When a parallel bilayer of GaSe-type AlSe on ZrS2 midway between AbC AbbA and AbC BccB stacking (sites lettered from the bottom, anions in capitals, strained to a common lattice) is calculated with HSE06-D3(BJ) on r²SCAN+rVV10 geometries (remark: not checked against measurements), the electrostatic potential jump from the vacuum below to the vacuum above is 45.4 mV.
We ran optB86b-vdW on SnSSe (S/Sn/Se, bottom to top) atop monolayer PtSe2, AbC CaB stacking (sites lettered from the bottom, anions in capitals, strained to a common lattice) (remark: not checked against measurements) and found that its electrostatic potential jump from the vacuum below to the vacuum above is 371.4 mV.